Computed values

N adatom adsorbed above the outer S atomic plane of free-standing monolayer Janus 2H-MoSSe; r²SCAN+rVV10 with spin–orbit coupling (remark: the same atoms are lower as another defect; such values missed their lab check); transition level above valence band (+1/0) 0.45 eV; transition level below conduction band (+1/0) 1.15 eV; transition level relative to the vacuum level (+1/0) -5.37 eV; transition level above valence band (0/-1) 1.28 eV; transition level below conduction band (0/-1) 0.32 eV; transition level relative to the vacuum level (0/-1) -4.54 eV
a vacancy of S beside a vacancy of S in the same plane in free-standing monolayer 1T-ZrS2; r²SCAN+rVV10 (remark: a shallow level, mostly set by the cell's size; depends on the cell's size; an unsure charge correction; such values missed their lab check); transition level above valence band (+2/+1) 1.02 eV; transition level below conduction band (+2/+1) 0.51 eV; transition level relative to the vacuum level (+2/+1) -5.78 eV
monoclinic IGZO [#10], nearest-neighbor V(Ga)–V(O) pair, no cation disorder, O site with first shell of 2 Ga + 2 Zn at mean distance 1.99 Å, net spin moment 1 μB in charge state 0 and 0 μB in charge state -1; HISS (remark: this method missed its lab check); transition level above valence band (0/-1) 1.67 eV; transition level below conduction band (0/-1) 2.38 eV
alpha-silicon nitride [#159], In(Si), at the 6c position, 4 × N at ⟨d⟩ = 1.74 Å; HSE06 (remark: the carriers may be the host's own; a charge may not be stable; the host's gap may be too narrow; not checked against measurements); transition level above valence band (-1/-3) 5.69 eV; transition level below conduction band (-1/-3) 0.44 eV